crystal, symmetry, method, calculated Eg [eV]
ordered Zn0.5Cd0.5Ga2O4, C2/m, r2SCAN, 1.61
Cd2AlBiO6, R3, RS-DDH+SOC, 2.53